Computed values

Formula & Case & Method & Remark & ²H quadrupole coupling C_Q (eQV_zz/h) [MHz] & EFG asymmetry parameter η \\
\hline
InGaZnO$_{4}$ in the amorphous state & H atom (of a hydroxyl; nearest O at 0.969 and 2.14 Å; its O has Ga at 1.98 Å (which has 5 O), In at 2.20 Å (6 O), Zn at 2.30 Å (5 O)) at interstitial H (charge +1; as a hydroxyl; nearest metals Zn at 2.5 Å, Ga at 2.5 Å, In at 2.6 Å, Zn at 2.6 Å and In at 2.9 Å) & r2SCAN & such values missed their lab check, which had only other elements; a learned potential made the glass; includes a lasting rearrangement of the glass & 0.288 & 0.03 \\